{"compound": "InGaZnO4 (amorphous)", "system": "Zn atom (bonded to 4 O; 2.98 Å from the defect) at an O vacancy (charge 0; the missing O was bonded to 1 In, 1 Ga and 1 Zn; nearest metals In at 1.6 Å, Ga at 1.7 Å, Zn at 2.2 Å, Zn at 3.0 Å and Ga at 3.6 Å)", "method": "r2SCAN", "remark": "such values missed their lab check; a learned potential made the glass", "⁶⁷Zn quadrupole coupling constant (C_Q) [MHz]": 16.8, "EFG asymmetry parameter η": 0.42}